DFT results

Calculations on defect chalcopyrite Al2CdTe4 with full matrix elements in PBEsol, on HSE06's bands yield an electron mobility from full matrix elements of 440 cm²/(V s).
Calculations on CoAsS (P213) with full matrix elements in PBEsol, on HSE06's bands yield an electron mobility from full matrix elements of 30 cm²/(V s) and a hole mobility from full matrix elements of 360 cm²/(V s).
Calculations on Sc2O2S (P6_3/mmc) with full matrix elements in PBEsol, on HSE06's bands yield an electron mobility from full matrix elements of 73 cm²/(V s) and a hole mobility from full matrix elements of 30 cm²/(V s).
Calculations on BeSiSb2 (I-42d) with full matrix elements in PBEsol, on HSE06's bands yield an electron mobility from full matrix elements of 630 cm²/(V s) and a hole mobility from full matrix elements of 1600 cm²/(V s).